First-principles data

With r2SCAN+rVV10, we obtain for KLiS(100) surface (No. 129) (12.8 Å thick) an ionization potential of 4.3 eV.

With hybrid DFT (HSE06), we obtain for neutral Ag on the P site (Ag(P)) (3-fold site) in Ca3Ag2Zn2P4 (No. 164) (33 atoms per supercell, pure elements as reference) (remark: doubtful: it includes the strain energy of another functional's geometry) a formation enthalpy of 3.6 eV.

Calculations on CaAg2Se2 (No. 164) with hybrid DFT (HSE06) yield an enthalpy of formation of -1.0 eV/atom.

With DFT (PBEsol), we obtain for Li3Ba2NbN4(001) surface (No. 15) (14.3 Å thick) a computed lowest direct bandgap of 1.783 eV.

Calculations on Fe3NiGa12 (No. 38) with DFT (r2SCAN) yield a DOS near E_F (about ±0.4 eV) of 0.216 states/eV per atom, a spin polarisation near the Fermi level of 30.32 % and a maximum atom-resolved spin moment of 0.844 μ_B.

Calculations on neutral Y on the Mg site (Y(Mg)) in Mg2YPd4Zn (No. 166) (32 atoms per supercell, pure elements as reference) with MACE-MPA-0 (machine-learned potential) yield a formation enthalpy of -0.2 eV.

Calculations on NbVI6 (P-31m) with HISS (remark: doubtful) yield a computed largest gap near E_F of 1.578 eV and a computed highest occupied to lowest unoccupied eigenvalue gap of 1.578 eV.

Calculations on the (001) surface of LaRhGe (C2/m) (10.4 Å film) with DFT (r2SCAN) yield an E_vac − E_F of 2.5 eV.

With hybrid DFT (HSE06), we obtain for Sr substituting for Y (15-fold site) in Y5As3 (P63/mcm) (1 in 20) a substitution energy of 0.8 eV.

With hybrid DFT (HSE06), we obtain for a neutral Rb vacancy in Rb2AgCl7 (C2/m) (40-atom cell) (remark: doubtful: the result may have an error that comes from the set-up or the analysis) a computed largest gap near E_F of 1.493 eV.

With r2SCAN+SOC, we obtain for Sn incorporated on the Pt sublattice (Sn(Pt)) in MnP-type PtSi (1 of 16 replaced) a DOS near E_F (about ±0.4 eV) of 0.283 states/eV per atom.

With DFT (r2SCAN), we obtain for Cd2ZnS2Se (No. 146) a computed largest gap near E_F of 1.403 eV and a computed highest occupied to lowest unoccupied eigenvalue gap of 1.403 eV.

With hybrid DFT (HSE06), we obtain for TaFeAs (No. 62) a DOS near E_F (about ±0.4 eV) of 0.247 states/eV per atom.

Calculations on Sr2SbBr(101) surface (No. 141) (5.8 Å thick) with HSE12 yield an ionization potential of 3.5 eV.

Calculations on Nb2CoSi2(010) surface (No. 12) (7.3 Å thick) with SG4 yield a DOS near E_F (about ±0.2 eV) of 0.893 states/eV per atom.

Calculations on Pd incorporated on the Ni sublattice (Pd(Ni)) (4-fold site) in Sr2IrNi3Sn4 (No. 115) (1 of 12 replaced) with DFT (r2SCAN) yield a lattice parameter along the a axis of 4.463 Å, a cell parameter along the c axis of 10.61 Å, an average bond length at the dopant site (4 nearest neighbors) of 2.714 Å and a lattice volume change on a per-atom basis of 0.470 %.

Calculations on NbNi4(001) surface (No. 74) (12.2 Å thick) with hybrid DFT (HSE06) yield a DOS near E_F (about ±0.2 eV) of 0.423 states/eV per atom.

With r2SCAN+rVV10, we obtain for Ni6Cu3Sn2Sb (No. 164) an atomic volume of 13 Å^3/atom.

Calculations on Ni incorporated on the Zn sublattice (Ni(Zn)) (site 4 of 5) in Sr2CuZn7 (No. 21) (1 of 21 replaced) with BEEF-vdW (remark: doubtful: it includes the strain energy of another functional's geometry) yield a substitution energy of 0.1 eV.

Calculations on NaBH3(110) surface (No. 2) (11.2 Å thick) with hybrid DFT (HSE06) yield a computed bandgap energy of 5.1 eV.

With hybrid DFT (HSE06), we obtain for Ag incorporated on the vanadium sublattice (Ag(V)) in CsCl-type VRu (1 of 16 replaced) a substitution energy of 0.0 eV.

Calculations on Ni3GeS4 (No. 121) with DFT (PBEsol) yield a DOS near E_F (about ±0.4 eV) of 0.746 states/eV per atom.

Calculations on Nb2Se3 (P3m1) with r2SCAN+D3(BJ) yield an enthalpy of formation of -0.9 eV/atom.

With r2SCAN+D3(BJ), we obtain for Ti incorporated on the Nb sublattice (Ti(Nb)) in 1T-NbTe2 (No. 164) (1 of 9 replaced) a substitution energy of -1.0 eV.